DFT results

Calculations on Li2TiN2 [Ibca] with r2SCAN yield a magnetic moment of 0.00 μB per atom.
Calculations on Cu2Ta3HS6 [P63/mcm] with r²SCAN+rVV10 yield a magnetic moment of 0.00 μB per atom.
Calculations on Ba3La4Ge13 [Cmcm] with r2SCAN yield a magnetic moment of 0.00 μB per atom.
With r2SCAN, we obtain for Ni4GeSi [P-6m2] a magnetic moment of 0.00 μB per atom.
With r²SCAN+rVV10, we obtain for CaHf2SnS6 [P21/m] a magnetic moment of 0.00 μB per atom.
With r2SCAN, we obtain for W9Ru2PtC8 [P-6m2] a magnetic moment of 0.00 μB per atom.
Calculations on K5NaLiAl3Ge2O12 [P1] with r2SCAN yield a magnetic moment of 0.00 μB per atom.
Calculations on VMoC2 [R-3m] with r2SCAN yield a magnetic moment of 0.00 μB per atom.
Calculations on KNi5InN2 [P4/mmm] with r2SCAN yield a magnetic moment of 0.00 μB per atom.
Calculations on CsZr3CoP2S2 [R-3m] with r2SCAN yield a magnetic moment of 0.00 μB per atom.
With r2SCAN, we obtain for LaRu2SiN [Cmcm] a magnetic moment of 0.00 μB per atom.
Calculations on CdZnO2 [I-42d] with HSE06 yield a magnetic moment of 0.00 μB per atom.